First-principles data

ωB97M-V/SMD//B3LYP-D4 with no outer waters run on aqueous species Cu(C7H5O3)(OH)⁻, linear, singlet, ligand bound by 1 carboxyl O, protonated at phenolic O; ligand, in any protonation state: salicylate finished: Cu–O(carboxy) WBI = 0.23, Wiberg index W_Cu–OH = 0.30